Simulation summary

HSE06 on r2SCAN+rVV10 geometries gives a free-standing (010) slab of monoclinic (P21/c) Hf₀.₅Zr₀.₅O₂ with 6 cation layers (alternating Hf/Zr planes, under +1.5% in-plane biaxial strain, no adsorbates) (remark: this method missed its lab check; the k-mesh can miss a band edge) an ionization energy from the bulk VBM averaged over both surfaces of 8.84 eV.
HSE06 on r2SCAN geometries predicts that an O atom (bonded to 2 In and 2 Zn; 3.04 Å from the defect) at interstitial H (charge -1; as H on metal; nearest metals In at 1.8 Å, Zn at 1.8 Å, In at 2.8 Å, Zn at 2.8 Å and Zn at 3.0 Å) in amorphous phase of In-Ga-Zn-O with 3:1:2 cation stoichiometry (remark: such values missed their lab check; a learned potential made the glass; usually not the lowest form at this charge; includes a lasting rearrangement of the glass) has a ¹⁷O quadrupolar coupling constant C_Q of -2.56 MHz.
RPBE-D3//r2SCAN+rVV10 predicts that EtOH adsorbed on bare β-Ga2O3(010) (intact molecule, surface coverage 0.73 nm^-2) (remark: the surface is metastable, as it has a lower form) has an adsorption energy E_ads (negative = exothermic) of -1.59 eV.
rev-vdW-DF2 gives an antiparallel bilayer of HfSe2 in AbC AcB stacking (at -2% biaxial strain, sites lettered from the bottom, anions in capitals) (remark: not checked against measurements; rough, as the gap is nearly or fully closed; sensitive to the choice of valence shells) a spacing of the atomic planes bounding the van der Waals gap of 3.104 Å.
r2SCAN + transition-state theory with a kT/h prefactor predicts that a Si dangling bond (backed by three N) near the interface of Si3N4 on the polar faces of Al0.25Ga0.75N (1.0 Å into the amorphous Si3N4 from interface 2, the N face, (000-1), of Al0.25Ga0.75N against Si3N4, total charge 0, reaction: among the atoms of Si• + HCl, a step that breaks N-Si and Si-H and forms N-H and Si-Cl) (remark: one path at one site in one model; a more direct path may be much lower; not checked against measurements) has a common logarithm of the forward rate coefficient in s⁻¹, with zero-point correction, at 125 °C of -1.1 and a common logarithm of the forward rate coefficient in s⁻¹, with zero-point correction, at 400 °C of 4.9.
PBE0-D3(BJ) on r2SCAN+rVV10 geometries gives the reaction Si-H + HBr → Si-Br + H2 of one molecule with one Si-H bond in amorphous SiN:H network in which H makes up 20% of the atoms (Si₄₄N₆₂H₂₆ cell) (for the bond with the lowest-lying transition state identified) (remark: barely checked against measurements; the glass is a bond-switching model; probably about 0.2 eV too low, to judge by coupled cluster on molecules; the molecule may have easier ways to react) an activation energy relative to the molecule's lowest-energy state next to the bond of 1.51 eV.
HSE06 on r2SCAN geometries predicts that an O atom (bonded to 2 In and 2 Zn; 3.56 Å from the defect) at interstitial H (charge -1; as a hydroxyl; nearest metals Zn at 2.2 Å, Zn at 2.3 Å, Zn at 2.4 Å, Zn at 2.6 Å and In at 2.8 Å) in amorphous In-Zn oxide (In:Zn = 1:3) (remark: such values missed their lab check; a learned potential made the glass; it may ionize in a larger cell; metals trap two of the electrons, and in HSE06 such forms are almost never as stable as charge +1) has a ¹⁷O quadrupolar coupling constant C_Q of 2.57 MHz.
r2SCAN+rVV10//rev-vdW-DF2 gives CH₃NCH₂* + O* -> CH₃NCH* + OH* on Ru (0001) (remark: not checked against measurements) a reaction energy for separately adsorbed reactants and products of 0.20 eV.
HSE06 predicts that interstitial H in amorphous In-Ga-O with an In/Ga atomic ratio of 1/5 (structure 1, 180 atoms per cell) (remark: a learned potential made the glass; the activation energy is too high, to judge by measurements) has a long-range E_m from the lowest-energy site in the +1 charge state of 1.45 eV.
ωB97M-V/C-PCM//B3LYP-D4 predicts that the breaking of the Si–N bond by an aqueous F⁻ ion in a Si(OSiH₃)₂(OH)-NHSiH₃ cluster representing silicon oxynitride (with 3 extra explicit water molecules and 1 M etchant, via an associative route) (remark: this method missed its lab check) has a relative Gibbs energy of the pre-reactive complex (25 °C, separated reactants as zero) of 22.1 kJ mol⁻¹, a Gibbs energy of activation Δ‡G for TS1 measured from the isolated reactants (formation of the Si-F bond, 25 °C) of 36.1 kJ mol⁻¹, a Gibbs energy change from the separated reactants to the first intermediate (adduct) at 25 °C of 18.5 kJ mol⁻¹, a free energy of the hydrogen-transfer transition state TS2 with respect to the isolated reactants at 25 °C of 61.3 kJ mol⁻¹, a ΔG(separated reactants → adduct Int2) at 25 °C of 52.7 kJ mol⁻¹ and a ΔG(TS3, H transfer) vs. separated reactants at 25 °C of 55.4 kJ mol⁻¹.
r2SCAN-D4//ωB97X-D3(BJ) gives the gas-phase ligand exchange SiH(N(CH3)2)3 + Al(CH3)3 → Si(CH3)(N(CH3)2)3 + AlH(CH3)2 (remark: not checked against measurements) a heat of reaction ΔH at 298 K of -0.2 kJ mol⁻¹.
r2SCAN ΔSCF on r2SCAN+rVV10 geometries predicts that an I atom (bonded to 3 W of the surface) of reacted EtI (split into C2H5 (on W) and I (on W)) on adsorbate-free W (110) facet (surface coverage 0.88 nm⁻²) (remark: its lab check passed, but had no case like this; other products may be lower) has an I 3d5/2 core-level binding energy (CLBE, Fermi-level reference, aligned to one measured peak) of 620.22 eV.
PBE0-D3(BJ)//ωB97X-D3(BJ) predicts that the gas-phase dissociative ionization e⁻ + SbHMe → SbMe + H⁺ + 2 e⁻ (remark: not checked against measurements) has a thermochemical onset at 0 K of 16.19 eV.
scalar-relativistic CCSD(T) predicts that an isolated system of one neutral neon atom and one neutral chlorine atom (most stable electronic state found within the spin-unrestricted approach) (remark: unlike r2SCAN's) has a net number of unpaired electrons at 0.15 Å of 1 and a net number of unpaired electrons at 0.2 Å of 1.
RPBE//rev-vdW-DF2 gives the reaction SiI* → I* + Si* on Si/Ti-terminated C54-TiSi2(131) (axes a < b < c) (remark: the surface itself rearranges) an E_TS − E_IS, with the adsorbed reactant as initial state of 0.22 eV.
r2SCAN on PBEsol geometries predicts that randomly distributed H interstitials in RuAl intermetallic in Pm3̄m (c = 11.8/100 per lattice site) has a DOS at E_F of 0.64 states/(eV atom).
ωB97M-V/C-PCM//B3LYP-D4 predicts that Ge–Ge bond oxidation by H₂O₂ in water (Ge(GeH₃)(SiH₃)(OH)-GeH₃ cluster model of SiGe) (reactants plus 3 explicit H2O, etchant conc. 1 M, multistep oxidative route) (remark: this method missed its lab check; the change with temperature is unreliable; ωB97M-V's barriers for Ge and SiGe are far above those from measured etch rates) has a log10 of the per-bond transition state theory rate in s⁻¹ at 80 °C in 1 M etchant of -11.8.
LAK + Boltzmann transport with a constant relaxation time gives YAu in Cmcm (r2SCAN structure, axes a < c < b) (remark: the same calculation in r2SCAN missed its lab check on Hall coefficients for a constant mean free path; the mean Hall coefficient's sign depends on the scattering that is assumed) a 295 K ordinary Hall coeff. (low field, B along a, − for electrons, + for holes) of -5.98 ×10⁻¹⁰ m³/C, an ordinary Hall coefficient R_0 at 295 K in a weak field parallel to b (negative for electron-like carriers) of 0.280 ×10⁻¹⁰ m³/C, an initial slope dρ_H/dB of the ordinary Hall resistivity at 295 K for B ∥ c (negative if electron-like) of 5.08 ×10⁻¹⁰ m³/C and a low-field ordinary Hall constant at 295 K, averaged over field directions (positive if hole-like) of -0.208 ×10⁻¹⁰ m³/C.
scalar-relativistic r2SCAN predicts that an isolated pair of neutral Cl and Kr atoms (lowest electronic state found, spin-unrestricted) has a total spin squared ⟨S²⟩ at an interatomic distance of 1.8 Å of 0.75, a total spin squared ⟨S²⟩ at an interatomic distance of 2 Å of 0.75, a total spin squared ⟨S²⟩ at an interatomic distance of 2.2 Å of 0.75, a total spin squared ⟨S²⟩ at an interatomic distance of 2.4 Å of 0.75, a total spin squared ⟨S²⟩ at an interatomic distance of 2.6 Å of 0.75 and a total spin squared ⟨S²⟩ at an interatomic distance of 2.8 Å of 0.76.
r2SCAN+rVV10 gives (Li, Ti)-codoped w-AlN with Li on 2.08% and Ti on 4.17% of cation sites (cell and ions relaxed to zero stress, one Al₄₅Ti₂LiN₄₈ SQS cell, single ferroelectric domain) a frozen-ion piezoelectric constant e33 of -0.46 C m⁻², an e33 (internal-strain contribution) of 2.09 C m⁻² and an elastic constant C33 without internal-strain relaxation of 456 GPa.
ωB97M-V/SMD//B3LYP-D4 with 12 explicit outer waters predicts that [TaO(OH)₃(H₂O)₂](aq) + H⁺(aq) + Br⁻(aq) = [TaBr(OH)₄(H₂O)](aq) + H₂O (remark: not checked against measurements, and ωB97M-V/SMD's mean absolute error on binding constants is 1.8 log units) has a decimal logarithm of the equilibrium constant K at 25 °C of -3.8 and a standard reaction free energy ΔG° at 25 °C of 22.0 kJ mol⁻¹.
harmonic transition-state theory on r2SCAN+rVV10//rev-vdW-DF2 gives the elementary step BH₃* → BH₂* + H* on Cl-covered Rh(111) with 7.0 preadsorbed Cl atoms per nm² (periodic surface cell of 1.01 square nanometres) (remark: the same calculation in rev-vdW-DF2 missed its lab check on clean surfaces' barriers; the slab's lower magnetic state isn't used) a log10 of the reverse rate coefficient in s⁻¹ per surface site at 300 °C, for unit coverages of the reacting species of 9.4.
r2SCAN predicts that oxygen interstitial (O_i) in a-In-Ga-Zn-O with In:Ga:Zn = 3:1:1 (at a site where it relaxes in charge state 0 to a peroxide ion, with O–In bonds of 2.26, 2.29 and 2.31 Å on one O and 2.27 and 2.28 Å on the other) (remark: a learned potential made the glass; not checked against measurements, and a related check on crystals missed; the RPA puts such levels lower in energy; one site in one model) has a transition level ε(0/2-) measured down from the CBM of 0.07 eV.
r2SCAN gives a Zn atom (bonded to 4 O at 1.93 to 1.99 Å) in amorphous In-Ga-Zn oxide (In:Ga:Zn = 5:1:6) (defect-free, quenched sample 3) (remark: such values missed their lab check; a learned potential made the glass) a zinc-67 quadrupolar coupling C_Q of 21.9 MHz and an electric field gradient asymmetry parameter of 0.62.